Calculated properties

At the SCAN level, Ca6ZrO8 (Fm-3m, cubic) (remark: doubtful) shows a hole eff. mass (directional harmonic avg.) of 1.440 mₑ.

According to DFT (PBEsol), Cs2TlVSe4 (I-42m, tetragonal) (remark: doubtful) has a hole eff. mass (directional harmonic avg.) of 1.260 mₑ.

According to DFT (PBEsol), K2Na2SiO4 (C2/m, monoclinic) (remark: doubtful) has a hole eff. mass (directional harmonic avg.) of 0.839 mₑ.

At the M11-L level, Ba2AlAsO6 (Fm-3m, cubic) (remark: doubtful) shows a hole eff. mass (directional harmonic avg.) of 1.126 mₑ.